orthorhombic SrPbO3 (Pnma) was studied in DFT (r2SCAN), where its bulk modulus equals 124 GPa.
Within DFT (r2SCAN), tetragonal HfO₄Pb (No. 88) is found to have a bulk modulus of 180 GPa.